First-principles data

formula & space group & theory & bulk modulus B [GPa] \\
\hline
triclinic RuSi4P4 & P1, triclinic & r2SCAN & 128 \\
orthorhombic TaZrN3 & Pnma, orthorhombic & r2SCAN & 265 \\